At the PET-MAD-S 1.6 (machine-learned potential) level, a neutral vacancy on the Cu sublattice in orthorhombic AgCu$_{2}$GaS$_{4}$ (space group #31) (relative to the pure elements, supercell of 32 atoms) shows an energy of formation of 1.98 eV.
According to optPBE-vdW, a neutral S-on-Mo antisite defect in orthorhombic ordered W$_{0.75}$Mo$_{0.25}$S$_{0.5}$Te$_{1.5}$ (space group #25) (relative to the pure elements, supercell of 48 atoms) (remark: doubtful: it includes the strain energy of another functional's geometry) has an energy of formation of 3.97 eV.
At the r2SCAN+SOC level, a neutral Nb-on-Ti antisite defect in tetragonal Ti$_{2}$NbPd (space group #123) (relative to the pure elements, supercell of 32 atoms) (remark: doubtful: it includes the strain energy of another functional's geometry) shows an energy of formation of 0.34 eV.
At the HSE level, a neutral He interstitial in SrCuP (space group P-6m2) (24-atom cell, from the pure elements) (remark: doubtful: it includes the strain energy of another functional's geometry) shows an energy of formation of 0.98 eV.
At the HSE level, a neutral H interstitial in CuTe2Se2 (space group P-1) (30-atom cell, from the pure elements) (remark: doubtful: it includes the strain energy of another functional's geometry) shows an energy of formation of 0.19 eV.
At the HSE level, a neutral Ru-on-Al antisite defect (site 3 of 6) in orthorhombic WRuCu$_{2}$Al$_{6}$ (space group #38) (relative to the pure elements, supercell of 30 atoms) (remark: doubtful: it includes the strain energy of another functional's geometry) shows an energy of formation of -0.92 eV.
At the PET-MAD-S 1.6 (machine-learned potential) level, a neutral vacancy on the La sublattice in tetragonal SrLaTi$_{2}$O$_{6}$ (space group #121) (relative to the pure elements, supercell of 40 atoms) shows an energy of formation of 3.11 eV.
According to r²SCAN, a neutral Ni interstitial in Ni2AgTe3 (space group P-3m1) (36-atom cell, from the pure elements) has an energy of formation of 0.25 eV.
According to GGA-PBEsol, a neutral Sb-on-In antisite defect (site 4 of 4) in rhombohedral In$_{4}$Ga$_{3}$As$_{6}$Sb (space group #160) (relative to the pure elements, supercell of 42 atoms) has an energy of formation of 1.72 eV.
At the r²SCAN level, a neutral vacancy on the Hf sublattice in orthorhombic Hf$_{2}$Pt$_{2}$AlSb (space group #43) (relative to the pure elements, supercell of 24 atoms) shows an energy of formation of 4.49 eV.
At the SCAN+rVV10 level, a neutral Te-on-Se antisite (site 3 of 3) in Mg2Zn3Se3Te2 (space group Cm) (30-atom cell, from the pure elements) (remark: doubtful: it includes the strain energy of another functional's geometry) shows an energy of formation of 0.94 eV.
At the GGA-PBEsol level, a neutral interstitial C atom in cubic YCu$_{3}$O$_{4}$ (space group #223) (relative to the pure elements, supercell of 32 atoms) shows an energy of formation of 3.60 eV.
According to GGA-PBEsol, a neutral Ga-on-La antisite defect in trigonal La$_{3}$CoGa$_{3}$Ge$_{2}$ (space group #157) (relative to the pure elements, supercell of 27 atoms) has an energy of formation of 2.27 eV.
At the r²SCAN level, a neutral vacancy on the C sublattice in tetragonal ScMnFe$_{2}$C (space group #123) (relative to the pure elements, supercell of 40 atoms) (remark: doubtful: it includes the strain energy of another functional's geometry) shows an energy of formation of 1.00 eV.
According to r²SCAN, a neutral Ru-on-Si antisite defect in hexagonal Ru$_{5}$Si$_{3}$ (space group #193) (32-atom supercell, Si-rich conditions) has an energy of formation of 4.14 eV.
According to MACE-MPA-0 (machine-learned potential), a neutral Si-on-Ge antisite defect in monoclinic HfGe$_{2}$SiO$_{8}$ (space group #12) (relative to the pure elements, supercell of 24 atoms) has an energy of formation of -2.62 eV.
At the MACE-MPA-0 (machine-learned potential) level, a neutral vacancy on the Ti sublattice in tetragonal TiCoSi (space group #129) (relative to the pure elements, supercell of 24 atoms) shows an energy of formation of 3.49 eV.
At the optB88-vdW level, the neutral Sr self-interstitial in tetragonal SrLaSi$_{4}$ (space group #119) (relative to the pure elements, supercell of 30 atoms) (remark: doubtful: it includes the strain energy of another functional's geometry) shows an energy of formation of 4.55 eV.
According to r²SCAN, a neutral B interstitial in Hf2CrN3 (space group Immm) (30-atom cell, from the pure elements) (remark: doubtful: it includes the strain energy of another functional's geometry) has an energy of formation of 4.92 eV.
According to PET-OMAD-S (machine-learned potential), a neutral vacancy on the Hf sublattice (site 2 of 4) in monoclinic Hf$_{4}$NbC$_{2}$N$_{3}$ (space group #8) (relative to the pure elements, supercell of 30 atoms) has an energy of formation of 4.35 eV.
At the HSE level, a neutral vacancy on the P sublattice in orthorhombic Cs$_{2}$PtP$_{2}$ (space group #63) (relative to the pure elements, supercell of 30 atoms) (remark: doubtful: it includes the strain energy of another functional's geometry) shows an energy of formation of 2.13 eV.
At the r²SCAN level, a neutral vacancy on the O sublattice (site 1 of 4) in monoclinic AsNbO$_{4}$ (space group #7) (relative to the pure elements, supercell of 24 atoms) shows an energy of formation of 4.21 eV.
According to SOGGA11, a neutral vacancy on the Zn sublattice (6-fold site) in orthorhombic ordered Mg$_{0.5}$Zn$_{1.5}$SnO$_{4}$ (space group #44) (relative to the pure elements, supercell of 28 atoms) (remark: doubtful: it includes the strain energy of another functional's geometry) has an energy of formation of 4.62 eV.
According to MACE-MPA-0+D3(BJ) (machine-learned potential), a neutral Nb-on-Mg antisite in MgNb2S4 (space group Pnnm) (28-atom cell, from the pure elements) has an energy of formation of 1.41 eV.